{"formula": "alpha-quartz germanium(IV) oxide", "sg": "P3121, no. 152", "case": "substitutional N on the O site next to substitutional Y on the Ge site (NO–YGe), charge +1, spin 1/2, about C1 symmetry, nucleus: Y with 5 O at 2.05 to 2.81 Å and 1 N at 2.37 Å, part of the defect, 2.37 Å from the atom with the most spin", "xc": "hybrid DFT (HSE06)", "remark": "a lower, rearranged state exists; the isotropic part lacks core polarization", "principal ⁸⁹Y hyperfine value (smallest in size) [MHz]": 5.14, "principal ⁸⁹Y hyperfine value (middle in size) [MHz]": 7.17, "principal ⁸⁹Y hyperfine value (largest in size) [MHz]": 8.05}